Calculated properties

At the r2SCAN+rVV10 level, the (100) surface of Sb2AsSe (Cm) (ending in Sb over As) shows a work function of 4.02 eV.
At the HSE06 hybrid DFT level, a Bi antisite on the Se site in YBiSe₃ (No. 11) (reduced coordinates (0.75, 0.25, -0.02), position 2e) (remark: further charges may be stable) shows a transition level above valence band (+3/0) of 0.57 eV, a transition level below conduction band (+3/0) of 1.35 eV, a transition level above valence band (0/-1) of 0.76 eV and a transition level below conduction band (0/-1) of 1.16 eV.
At the HSE06 hybrid DFT level, interstitial H in ZnV2O6 (Pbcn) shows a transition level above valence band (+1/0) of 2.35 eV and a transition level below conduction band (+1/0) of 1.16 eV.
At the HSE06 hybrid DFT level, the β-CaAlF₅ (011) surface (top layer F, then 2 F and Al, from the bulk band edges) shows an electron affinity of 0.56 eV.
At the r2SCAN+rVV10 level, a neutral Te vacancy defect in Sc₄GeTe₄ (No. 12) (Wyckoff 4i, x = 0.4, y = 0, z = 0.6, tellurium-rich growth) shows a unrelaxed formation energy of 3.55 eV and a change of net moment of 0.0 μB.
At the r2SCAN+rVV10 level, the Hg₂ZnTe₃ (010) surface (No. 9) (top layer Te, then HgZnTe, from the bulk band edges) shows an electron affinity of 4.88 eV.
At the r2SCAN meta-GGA level, hole self-trapping in BaNbSbO₆ (No. 163) shows a trapping energy of 0.80 eV, a level above valence band of 2.38 eV and a distortion energy of 1.58 eV.
At the DD-RSH-CAM level, B at the Si position in orthorhombic SiSe₂ shows a transition level above valence band (0/-1) of 1.16 eV and a transition level below conduction band (0/-1) of 2.31 eV.
According to r2SCAN+rVV10, NbTe₂ (No. 12) has a calculated layer band gap of 0.00 eV.
According to HSE06 hybrid DFT, a P vacancy defect in wurtzite GaP (No. 186) (remark: further charges may be stable) has a transition level above valence band (+3/+1) of 0.05 eV, a transition level below conduction band (+3/+1) of 2.12 eV, a transition level above valence band (+1/-1) of 1.11 eV, a transition level below conduction band (+1/-1) of 1.06 eV, a transition level above valence band (-1/-3) of 1.67 eV and a transition level below conduction band (-1/-3) of 0.50 eV.
According to r2SCAN with HSE06 band edges, O at the N position in Si₂(CN₂)N₂ (No. 41) (Wyckoff position 8b at (0.03, 0.09, 0.06)) has a transition level above valence band (+1/0) of 2.68 eV, a transition level below conduction band (+1/0) of 3.09 eV, a transition level above valence band (0/-1) of 3.83 eV and a transition level below conduction band (0/-1) of 1.94 eV.
At the r2SCAN+U+rVV10 level, the (010) surface of AgCoF6 (P-1) (ending in F over F and F) shows a surface energy of 0.28 J/m2.
According to r2SCAN with HSE06 band edges, F at the O position in clinopyroxene MgGeO₃ (8f site at (0.12, 0.26, 0.12), most favorable growth conditions for the defect) has a formation energy with Fermi level in mid gap of 0.44 eV.
According to r2SCAN meta-GGA, the (001) surface of Y4GeS3 (I4/mmm) (ending in Y2GeS over Y2S2) has a work function of 3.33 eV.
At the r2SCAN with HSE06 band edges level, K at the Ba position in Na₂Ba₂UO₂S₄ (No. 2) (remark: further charges may be stable) shows a transition level above valence band (0/-1) of 0.72 eV and a transition level below conduction band (0/-1) of 1.84 eV.
According to r2SCAN+rVV10, a chemically disordered alloy of SnSb₀.₅Te₀.₅ (No. 225) has a volume of 29.7 Å³/atom.
According to r2SCAN with HSE06 band edges, interstitial Li in Rb3PdH5 (P4/mbm) (in equilibrium with the phases into which the crystal would decompose) (remark: further charges may be stable) has a formation energy with Fermi level in mid gap of 0.15 eV.
According to r2SCAN+U, the InCrO₄ (112) surface (No. 63) (top layer O, then O, O, O and Cr, from the bulk band edges) has an electron affinity of 5.61 eV.
At the r2SCAN with HSE06 band edges level, N at the O position in NdMoO₄Br (No. 2) (most favourable growth environment for this defect, position 2i, (x, y, z) = (0.19, 0.43, 0.7)) (remark: further charges may be stable) shows a formation energy with Fermi level at valence band top (charge +1) of 3.55 eV, a formation energy with Fermi level at valence band top (charge 0) of 2.63 eV and a formation energy with Fermi level at valence band top (charge -1) of 3.75 eV.
According to HSE06 hybrid DFT, the ordered CdTe₀.₅S₀.₅ (102) surface (No. 122) (top layer Cd, then Cd₂Te₂S₂, from the bulk band edges) has an ionization energy of 6.03 eV.
At the r2SCAN+rVV10 with HSE06 band edges level, Mn at the Mg position in ordered MgTe₀.₅Se₀.₅ (No. 122) (remark: further charges may be stable) shows a transition level above valence band (+1/0) of 0.23 eV and a transition level below conduction band (+1/0) of 3.04 eV.
At the r2SCAN with HSE06 band edges level, Mg at the Sc position in orthorhombic Sc₂Mo₃O₁₂ shows an emission width at 300 K (electron capture at charge 0) of 0.68 eV.
At the r2SCAN meta-GGA level, the Ca₂Cu₆P₅ (001) surface (No. 139) (top layer half a plane of Ca, then P) shows a mean surface energy of 0.91 J/m² and a mean tensile surface stress averaged over directions of 2.5 N/m.
At the r2SCAN meta-GGA level, the LaP₅ (010) surface (No. 11) (top layer P, then half a plane of P, half a plane of P, P and La₂P₂, from the bulk band edges) shows an electron affinity of 4.30 eV.
According to r2SCAN meta-GGA, a chemically disordered alloy of Zn₀.₂₆₇Hf₀.₇₃₃Rh (No. 221) (remark: The cell didn't keep the structure that is given, since it was strained by 7%, so its values are those of a distorted form) has a mean lengths of the given structures bonds (Hf–Rh) of 2.77 Å and a mean lengths of the given structures bonds (Zn–Rh) of 2.77 Å.
At the r2SCAN+rVV10 level, a neutral P vacancy defect in SrP (No. 189) (2e site (0, 0, 0.31), under P-rich conditions) shows a formation energy of 2.47 eV.
At the r2SCAN meta-GGA level, the (111) surface of Sr2CrReO6 (Fm-3m) (ending in SrO3 over Re and, on the other side, ending in Cr over SrO3) shows a mean surface energy of 1.62 J/m² and a mean tensile surface stress averaged over directions of -1.0 N/m.
According to r2SCAN with HSE06 band edges, an O interstitial in Zn₃BeO₄ (No. 31) (growth conditions most conducive to defect formation) (remark: further charges may be stable) has a formation energy with Fermi level in mid gap of 2.99 eV.
At the HSE06 hybrid DFT level, P hopping between interstitial positions in zinc-blende ZnS (No. 216) (charge state -1) shows a migration barrier (in all three dimensions) of 0.81 eV.
At the HSE06 hybrid DFT level, La at the Ca position in double perovskite Sr₂CaMoO₆ (remark: further charges may be stable) shows a transition level above valence band (+2/+1) of 0.78 eV and a transition level below conduction band (+2/+1) of 3.00 eV.
At the r2SCAN meta-GGA level, the (010) surface of Zr2As2TeSe (Imm2) (ending in As over Zr2TeSe) shows an outer atoms move out from slab middle (As) of -0.09 Å.
At the r2SCAN meta-GGA level, the 2H-AlP (101̄0) surface (top layer AlP, then AlP) shows an empty surface states below conduction bottom of 0.15 eV and a tensile surface stress averaged over directions of 0.5 N/m.